Formula, Space group, Functional, Formation energy [eV atom⁻¹]
FePd15Cu4, "P4/mmm, tetragonal", r²SCAN, -0.08
DyMoC2, "Pnma, orthorhombic", GGA-PBEsol, -0.33